First-principles data

compound  symmetry  case  method  remark  result
Nb2S4SnTl(0001) surface  P-3m1  -  r²SCAN+rVV10  -  surface energy γ 0.22 J/m2
CsBaZr2O6  Fm-3m  -  r2SCAN meta-GGA  -  maximum local magnetic moment 0.17 μ_B; μ0M 0.08 T; absolute value of the spin polarization at EF 100 %; energy change from FM to the most stable non-FM ordering 11 meV per magnetic atom
B22Si4Ti13  Pmmm  -  DFT (PBEsol)  -  atomic volume 9.2 Å³ per atom
LuO3V perovskite  -  -  r2SCAN meta-GGA  -  enthalpy of formation -3.27 eV per atom
La6IrO12  R-3  -  r2SCAN meta-GGA  -  magnetic moment per atom 0.00 Bohr magnetons per atom
LuHf2Pt3Sn2Bi  I-4m2  (110) surface  r2SCAN meta-GGA  -  surface energy γ 1.68 J/m2
Er3Co2Ge3  Cmcm  -  r2SCAN meta-GGA  4f moments left out  maximum local magnetic moment 1.23 μ_B; μ0M 0.00 T; absolute value of the spin polarization at EF 0.00 %; energy change from FM to the most stable non-FM ordering -6 meV per magnetic atom
ordered Sn0.5Ge0.5As  C2/m  -  r²SCAN+rVV10  -  calculated Eg (direct) 0.30 eV
Cs5Sc12O8N8  P2/m  -  r²SCAN+rVV10  -  atomic volume 22.1 Å³ per atom
Ca2O12P3Ta  Fddd  -  HSE06 hybrid DFT  -  calculated Eg (direct) 4.80 eV
chalcopyrite BeSiN2  I-42d  -  HSE06 hybrid DFT  -  calculated Eg (direct) 4.87 eV
ordered GeTe0.2Se0.8  Cm  -  r2SCAN meta-GGA  -  magnetic moment per atom 0.00 Bohr magnetons per atom
Ba4GeO(100) surface  Cmcm  -  PET-MAD, on structures that it relaxed and DFT didn't  on (100), N next to Ba, H to Ba and Ge  dissociative adsorption barrier of gas-phase NH3 (MLIP, on MLIP-relaxed structures) 0.08 eV; dissociation barrier of adsorbed NH3 (MLIP, on MLIP-relaxed structures) 0.65 eV; energy of the NH3 dissociation transition state, optimised and evaluated with a machine-learned interatomic potential 0.08 eV; NH3 dissociation final-state energy EFS (adjacent fragments, ML potential energies and geometries) -1.40 eV
Co3GaGe2V2W  Imm2  -  r2SCAN meta-GGA  -  incompressibility 199 GPa
Co2GaB2  Immm  -  r2SCAN meta-GGA  -  incompressibility 196 GPa
CsLa2AgSe4  R3m  -  r²SCAN+rVV10  -  shear modulus 9 GPa; Young modulus 26 GPa
CuP2Sb  I-42d  -  r²SCAN+rVV10  -  atomic volume 21.0 Å³ per atom
Ba8Hf3O24Ta4(101) surface  I4/mmm  -  r2SCAN meta-GGA  -  surface energy γ 1.06 J/m2
La2O6SbTl  P2_1/c  -  r2SCAN meta-GGA  -  enthalpy of formation -2.54 eV per atom
AlC2Hf2Zr  P6_3/mmc  -  r2SCAN meta-GGA  -  enthalpy of formation -0.88 eV per atom
Pr2Ti3O9  C2  -  r2SCAN meta-GGA  -  density ρ 5.46 g/cm3; formation energy with respect to competing phases 37 meV/atom
MgAl2GeP4  I-42m  -  derived from HSE06, and from the study of doping limits (r²SCAN, against HSE06's band edges)  -  energy difference between the n-type and p-type doping limits 0.67 eV
Ti3CoNi2Ga3  P-62c  -  r2SCAN meta-GGA  -  enthalpy of formation -0.56 eV per atom
GeHfTe4  Cmc2_1  -  r²SCAN+rVV10  -  enthalpy of formation -0.53 eV per atom
Al2Sc2Si3  R-3m  -  r2SCAN meta-GGA  -  density ρ 2.83 g/cm3; formation energy with respect to competing phases 126 meV/atom; cohesive energy (E_coh) 4.58 eV per atom; DOS at EF 0.20 per eV per atom
Be3ZnPo4  P-43m  -  r2SCAN meta-GGA  -  atomic volume 26.9 Å³ per atom
C3N4O2Si7  Cmc2_1  chlorine in an interstitial position  the study of a defect (r²SCAN, against HSE06's band edges)  -  defect formation energy at mid-gap under the most favorable growth conditions 4.77 eV; interstitial incorporation energy of chlorine from its elemental phase, with the Fermi level at the centre of the band gap 3.11 eV
Cs2Cu4P5Rh2  I4/mmm  -  DFT (PBEsol)  -  density ρ 5.78 g/cm3; formation energy with respect to competing phases 42 meV/atom; DOS at EF 0.36 per eV per atom
PdTi4Zn  P4/mmm  -  r²SCAN+rVV10  -  enthalpy of formation -0.32 eV per atom
GaMg2NaTe4  Pc  -  r²SCAN+rVV10  -  calculated band gap 1.98 eV
B4Cd7O12  P2_1/c  -  r2SCAN meta-GGA  -  enthalpy of formation -1.81 eV per atom
Ba3Ga3O14Si2V  P321  -  DFT (PBEsol)  -  magnetic moment per atom 0.00 Bohr magnetons per atom